PBEsol+D3(BJ) gives ZnInGaSe₃Te (space group P1, No. 1) ([100] axis strained uniaxially by -1.2%) a hole mass (harmonic mean over directions) of 0.271 m_e.